interstitial H near the interface of amorphous Al2O3 on bixbyite In2O3(001), 2.3 Å into the bixbyite In2O3 from interface 1, bonded to 1 O at charge +1, bonded to 2 In at charge -1 by r2SCAN meta-GGA (remark: one site in one model; shallow levels aren't counted) => energetically favoured charge state throughout the energy gap of In2O3 in the bixbyite structure 1 e
orthorhombic titanium monosilicide in No. 62, Al_Ti center, rich limits from the elemental reference phases or the onset of spontaneous vacancy formation, neglecting secondary compound phases by optB86b-vdW on r2SCAN geometries (remark: not checked against measurements) => Al impurity formation energy in the Ti-rich limit, referenced to bulk Al 2.74 eV, Al impurity formation energy in the Si-rich limit, referenced to bulk Al 1.19 eV
clean tantalum (110) surface, ordered monolayer of the carboxylic acid C8H8O2 (R-COOH → RCOO* + ½ H2, R = benzyl), grafting density 4.35 molecules/nm², 2 per simulation cell by r2SCAN+rVV10 on rev-vdW-DF2 geometries (remark: this kind of calculation missed its lab check; such changes were mostly too negative; a carboxylate has bent over, and binds through its carbon too) => work function difference (coated minus uncoated) -1.57 eV
monoclinic hafnium dioxide in No. 14, S_O-Sr_Hf associate, charge -1, spin 1/2, on the O site with 3 Hf at a mean 2.08 Å, about C1 symmetry, nucleus: Hf with 6 O at 2.02 to 2.21 Å and 1 S at 2.49 Å, 2.49 Å from the atom with the most spin by r2SCAN on HSE06 geometries (remark: this charge is never the stable one) => integrated spin magnetization in the atom's Voronoi volume 0.000 electrons
the aqueous cleavage of the Si-O bond of Si(OH)3-OSi(OH)3 (a cluster model of SiO2) by HF, 2 further explicit waters, etchant at 1 mol/L, associative path by ωB97M-V/SMD//B3LYP-D4 (remark: this method missed its lab check; in ωB97M-V/SMD it lies below a neighboring minimum, so is no barrier from that side) => TS2 free energy referenced to the free reactants (H-transfer step, T = 25 °C) 38.2 kJ/mol
a Ga vacancy near the interface of SiO2 on the polar faces of Al0.25Ga0.75N, 0.8 Å into the Al0.25Ga0.75N from interface 1, the metal face, (0001), of Al0.25Ga0.75N against SiO2, at a site bonded to 3 N + 1 O by HSE06 hybrid DFT (remark: one site in one model; this method missed its lab check) => A_iso(14N) of the atom with the highest spin population, q = 0 33.7 MHz
breaking of the Si–O bond (Si(OH)2-O in ring Si(OH)2O(SiH2O)4, cluster model of SiO2) by H3PO4 in aqueous solution, extra explicit waters: 3, etchant: 1 M, mechanism: associative by ωB97M-V/C-PCM//B3LYP-D4 (remark: this method missed its lab check) => relative Gibbs energy of intermediate 1 (adduct, 25 °C, separated reactants = 0) 37.1 kJ/mol
reaction Si2Cl6* → 2 SiCl3* on Ni/Si-terminated NiSi(111) precovered with 7.8 Ni per nm², 1.16 nm² of surface per periodic cell by optB88-vdW//rev-vdW-DF2 (remark: the same calculation in rev-vdW-DF2 missed its lab check on clean surfaces' barriers; an adsorbed state may be short-lived; the path may rise further; only an estimate, as no saddle converged; the top lies below the separated reactants or products) => Ea from the adsorbed reactant -0.02 eV